crystal & symmetry & theory & enthalpy of formation [eV/atom] \\
\hline
LaSc3As4 & Pm-3m & LDA & -1.33 \\